First-principles data

| Crystal | Case | Theory | Remark | Work function with the adsorbate [eV] |
|---|---|---|---|---|
| bare Ru(0001) | intact adsorbed SiF2, coverage 0.99 per nm² | r²SCAN on r²SCAN+rVV10 geometries | - | 5.50 |
| bare TiN(100) | reacted HCl (split into Cl (on Ti) and H (on Ti)), coverage 0.86 per nm² | r²SCAN on r²SCAN+rVV10 geometries | other products may be lower | 4.05 |
| Ir(111) (clean surface) | reacted H2S (split into S (on Ir) and 2 × H (on Ir)), at a coverage of 0.98/nm² | r²SCAN on r²SCAN+rVV10 geometries | other products may be lower | 5.35 |
| bare Mo(110) | intact adsorbed HCl, coverage 0.89 per nm² | r²SCAN on r²SCAN+rVV10 geometries | at best metastable, as a reacted form is lower | 4.22 |